DFT results

La8PtAs3Te4 [R-3m] / r²SCAN+rVV10 / calculated band gap 0.0 eV
CuC3N3H4Br [P-1] / r²SCAN+rVV10 / elastic tensor component C11 51.7 GPa / elastic tensor component C12 12.9 GPa / elastic tensor component C13 42.8 GPa / elastic tensor component C22 33.0 GPa / elastic tensor component C23 17.8 GPa / elastic tensor component C33 43.5 GPa
Sc3Ge [P4_2/n] / DFT (r2SCAN) / Sc 3d PDOS at EF (states/eV/Sc atom) 1.05 / Ge 4s PDOS at EF (states/eV/Ge atom) 0.011 / Ge 4p PDOS at EF (states/eV/Ge atom) 0.13
Mg2Pd5GaSi2 [P4/mbm] / DFT (r2SCAN) / V/N 16 Å³/atom
KPt2Te3 [R-3m] / r²SCAN+rVV10 / energy above the ground-state hull 0.0 meV/atom / cohesion energy 4.09 eV/atom / density 7.67 g/cm^3 / energy of formation including the spin-orbit interaction -0.604 eV/atom
CaFe2O4-type NaRu2O4 / DFT (r2SCAN) / V/N 11 Å³/atom
Hf2MnCo [P4/mmm] / DFT (r2SCAN) / bulk modulus 159 GPa
SrEu2UO6 [P2_1/c] / DFT (r2SCAN) / Eu atomic magnetic moment μ(Eu) 6.36 Bohr magnetons / U atomic magnetic moment μ(U) 0.82 Bohr magnetons